According to r²SCAN, Zr16AsO31 (#1) (remark: the magnetic order is undecided) has a magnetic moment of 0.02 Bohr magnetons per atom.
At the r²SCAN level, the Fe-Pd compound FePd (#12) shows a ρ_calc of 9.80 g cm⁻³, a signed distance to the hull of all other phases (positive above) of 69 meV per atom, a cohesive energy Ec of 4.44 eV per atom and a density of states at the Fermi level of 0.69 per eV per atom.
At the r²SCAN level, Ga2VO8As (#38) shows an E_form of -1.98 eV per atom.
According to r²SCAN, the (10-17) surface of LiScRh4Ga2 (R-3m) has an electron work function of 3.62 eV.